Simulation summary

When Be2CdMg2Te5 in P21 is calculated with r2SCAN+rVV10, the ρ_calc is 4.72 g/cm^3, the energy above the convex hull of competing phases is 32 meV/atom and the atomisation energy per atom is 3.19 eV/atom. When Au14In3LiZn10 in P63/mmc is calculated with r2SCAN, the ρ_calc is 13.10 g/cm^3, the atomisation energy per atom is 2.81 eV/atom and the density of states at the Fermi level is 0.242 per eV per atom. We ran r2SCAN on Ca2O3Sc in Immm and found that its ρ_calc is 3.79 g/cm^3, its energy above the convex hull of competing phases is 92 meV/atom, its atomisation energy per atom is 5.92 eV/atom and its density of states at the Fermi level is 0.28 per eV per atom. When anticotunnite Mg2Si is calculated with r2SCAN, the ρ_calc is 2.17 g/cm^3, the atomisation energy per atom is 2.81 eV/atom and the density of states at the Fermi level is 0.121 per eV per atom. In experiments on Mg2Si (fluorite, Fm-3m), the density is 1.94 g/cm³ (293 K). We ran r2SCAN on Fe7Pt in Im-3m and found that its ρ_calc is 9.87 g/cm^3, its energy above the convex hull of competing phases is 9 meV/atom, its atomisation energy per atom is 4.91 eV/atom and its density of states at the Fermi level is 0.33 per eV per atom. We ran r2SCAN on Hg2Nb2O7 in Fd-3m and found that its ρ_calc is 8.06 g/cm^3, its energy above the convex hull of competing phases is -11 meV/atom and its atomisation energy per atom is 5.06 eV/atom. We ran r2SCAN on LaO6TaTi in P312 and found that its ρ_calc is 6.32 g/cm^3, its energy above the convex hull of competing phases is 21 meV/atom and its atomisation energy per atom is 7.19 eV/atom. We ran r2SCAN on Ga2MgN4Si in I-42m and found that its ρ_calc is 4.69 g/cm^3, its energy above the convex hull of competing phases is 29 meV/atom and its atomisation energy per atom is 4.87 eV/atom.